Simulation summary

HSE06@PBE run on Ga3AlN2P2 (Cm), (010) surface, 7.0 Å film finished: E_vac − E_VBM = 6.1 eV